Simulation summary

r2SCAN+U predicts that orthorhombic CaVO3 in Pnma, no. 62 has a cell volume per atom of 10.8 A^3/atom.
r2SCAN+rVV10 predicts that Bi2OF4 in Cmcm, no. 63 has a cell volume per atom of 14.7 A^3/atom.
r2SCAN+rVV10 gives Ca3SnS4 in I4_132, no. 214 a cell volume per atom of 23.4 A^3/atom.
r2SCAN+rVV10 predicts that Ba6WH6O6 in R-3, no. 148 has a cell volume per atom of 18.7 A^3/atom.